Within r²SCAN, YIr2P [I41/amd] is found to have a ρλ product along the least favorable axis of 54.3 ×10⁻¹⁶ Ω m².